Calculated properties

[PET-OMat-S (machine-learned potential)] MgCuO2 (space group Pmn21, no. 31): bulk modulus B = 122 GPa
[PET-OMat-S (machine-learned potential)] Nb4ZrC2N3 (space group P-6m2, no. 187): bulk modulus B = 266 GPa
[SevenNet-l3i5 (machine-learned potential)] HfTiCr2N4 (space group P2/m, no. 10): bulk modulus B = 175 GPa
[PET-OMat-S+D3(BJ) (machine-learned potential)] InGa5Al2Sb8 (space group Cm, no. 8): bulk modulus B = 50 GPa
[PBE+D3(BJ)] fcc Au: bulk modulus B = 161 GPa; vs experiment: bulk modulus = 165 GPa (typical value)
[GGA-PBEsol] Ni2ZnPb (space group Fm-3m, no. 225), lattice parameters set to Ni2ZnGe values: bulk modulus B = 323 GPa
[revPBE] face-centered cubic Pt: bulk modulus B = 240 GPa; vs experiment: bulk modulus = 282.7 GPa (fcc, 298 K, derived from single-crystal elastic constants)
[GGA-PBE] Zn2SSe (space group P-4m2, no. 115): bulk modulus B = 64 GPa
[GGA-PBEsol] Al4SbAs3 (space group P-43m, no. 215): bulk modulus B = 66 GPa
[GGA-PBEsol] rock-salt InN (space group Fm-3m, no. 225): bulk modulus B = 181 GPa; vs experiment: bulk modulus = 170 GPa (rocksalt)
[DFT-LDA] Ba2ZrSnO6 (space group P4/mmm, no. 123), at a pressure of 8 GPa: bulk modulus B = 207 GPa
[GGA-PBEsol] Li3Hg (space group Pm-3m, no. 221): bulk modulus B = 27 GPa
[PET-OMat-S (machine-learned potential)] Ag6InSn (space group P4/mmm, no. 123): bulk modulus B = 74 GPa
[r²SCAN] InGaAlSb3 (space group P3m1): bulk modulus B = 51 GPa
[DFT-LDA] Al2TeSe (space group R3m): bulk modulus B = 29 GPa
[SevenNet-l3i5 (machine-learned potential)] Y4AlGaN6 (space group Cm, no. 8): bulk modulus B = 114 GPa
[PET-MAD-S 1.6 (machine-learned potential)] LiAg2Al (space group Fm-3m), on the lattice of LiAg2In: bulk modulus B = 34 GPa
[MEAM (force field)] Co6Pd (space group P-3m1, no. 164): bulk modulus B = 212 GPa
[GGA-PBE] zinc-blende CdS (space group F-43m): bulk modulus B = 54 GPa; vs experiment: CdS (wurtzite, P63mc): bulk modulus = 62.7 GPa
[PET-OMat-S (machine-learned potential)] argutite (GeO2): bulk modulus B = 199 GPa; vs experiment: bulk modulus = 258.85 GPa (rutile, 293 K, adiabatic, Hill average of single-crystal constants, ultrasonic pulse)
[PET-OMAD-S (machine-learned potential)] In4PAs2Sb (space group I-42m, no. 121): bulk modulus B = 54 GPa
[GGA-PBE] ZrTa2N3 (space group I4/mmm, no. 139): bulk modulus B = 299 GPa
[r²SCAN] bcc Mo: bulk modulus B = 275 GPa; vs experiment: bulk modulus = 260 GPa (bcc, 293 K, adiabatic)
[r²SCAN] Sc3InN4 (space group P4/mmm, no. 123): bulk modulus B = 205 GPa